Calculated properties

lithium iron bromide Li5FeBr8 (space group Cmmm, No. 65)
functional: r²SCAN+U shifted to the HSE06 gap
refractive index at long wavelengths: 1.94
electronic permittivity: 3.77
refractive index at 589 nm: 2.07
birefringence at long wavelengths: 0.020
birefringence at 589 nm: 0.038
onset of direct absorption at 1 per μm: 2.70 eV

cesium lithium plutonium telluride Cs2Li2PuTe4 (space group C2/m, No. 12)
functional: r²SCAN+rVV10
nearest neighbours (Li–Te): 2.76 Å
nearest neighbours (Pu–Te): 3.06 Å
nearest neighbours (Cs–Te): 3.84 Å

Y2Co5Ga4 (space group Fmmm)
functional: DFT (r2SCAN)
mean Bader basin volume (Y): 15.7 Å³
mean Bader basin volume (Co): 15.9 Å³
mean Bader basin volume (Ga): 16.0 Å³

titanium platinum silicide TiPt5Si (space group P4/mmm, No. 123)
functional: DFT (r2SCAN)
reflectance (450 nm): 66 %
reflectance (550 nm): 58 %
reflectance (633 nm): 57 %
reflectance (650 nm): 57 %